{"compound": "monoclinic (P21/c) ZrO2 with In on 3.12% of the cation sites and Ta on 3.12% of the cation sites", "system": "stress-free, one quasi-random Zr30InTaO64 cell", "method": "DFT-r2SCAN", "remark": "not checked against measurements", "theoretical energy band gap (counting any defect levels) [eV]": 4.0}
{"compound": "a bilayer of MoSSe (Se-Mo-S from the bottom) on WSe2 in AbA BcB stacking", "system": "sites lettered from the bottom, anions in capitals, strained to a common lattice", "method": "rev-vdW-DF2 with spin-orbit coupling", "remark": "not checked against measurements", "theoretical energy band gap [eV]": 1.1}
{"compound": "wurtzite-type AlN with magnesium substituted on 4.17% and zirconium on 4.17% of the cation sites", "system": "stress-free, Al₄₄Mg₂Zr₂N₄₈ SQS supercell, one configuration", "method": "DFT-HSE06", "remark": "this method missed its lab check", "theoretical energy band gap (counting any defect levels) [eV]": 5.0}
{"compound": "wurtzite-type AlN with magnesium substituted on 4.17% and tantalum on 2.08% of the cation sites", "system": "stress-free, Al₄₅Mg₂TaN₄₈ SQS supercell, one configuration", "method": "HSE06 on r2SCAN+rVV10 geometries", "remark": "this method missed its lab check", "theoretical energy band gap (counting any defect levels) [eV]": 4.3}
{"compound": "CaTiO₃ with the perovskite structure", "system": "(110) film clamped to the lattice of SrRuO3, space group Pna21", "method": "HSE06 on r2SCAN+rVV10 geometries", "remark": "not checked against measurements", "theoretical energy band gap [eV]": 4.2}
{"compound": "perovskite-phase SrTiO₃ with La occupying 1 of the Sr sites and Al occupying 1 of the Ti sites in 4 formula units", "system": "(001) film strained to lattice-match SrVO₃, minimum-energy configuration among those sampled, P2 space group", "method": "HSE06 on r2SCAN+rVV10 geometries", "remark": "not checked against measurements; for one orientation of the dopants", "theoretical energy band gap [eV]": 3.5}
{"compound": "tetragonal (P42/nmc) Hf₀.₅Zr₀.₅O₂:Y with Y at a cation-site fraction of 12.5% and compensating V_O at an O-site fraction of 3.12%", "system": "on a (001) polar-phase template at +2% epitaxial strain, in its own energetically favored orientation, one Hf₁₄Zr₁₄Y₄O₆₂ quasirandom configuration", "method": "DFT-PBEsol", "remark": "not checked against measurements; the tetragonal cell is distorted, and is tetragonal only on average", "theoretical energy band gap (counting any defect levels) [eV]": 3.9}
{"compound": "monoclinic (P21/c) Hf0.5Zr0.5O2 with Ba on 6.25% of the cation sites and Ta on 12.5% of the cation sites", "system": "stress-free, one quasi-random Hf13Zr13Ta4Ba2O64 cell", "method": "DFT-HSE06", "remark": "not checked against measurements; the monoclinic phase is strongly distorted", "theoretical energy band gap (counting any defect levels) [eV]": 5.0}